Calculated properties

- interstitial O near the interface of Al2O3 on cation-terminated In0.5Ga0.5As(001), 5.8 Å into the amorphous Al2O3 from interface 1, the upper cation-terminated (001) face of In0.5Ga0.5As against Al2O3, bonded to 2 Al + 1 O at charge 0, bonded to 3 Al at charge -2: HISS (remark: one site in one model; one charge is only metastable; includes a wider rearrangement of the stack; not converged with the cell's size; the same calculation in HSE06 missed its lab check) Fermi level position above the In0.5Ga0.5As VBM where the stable charge state changes between 0 and -2 -0.75 eV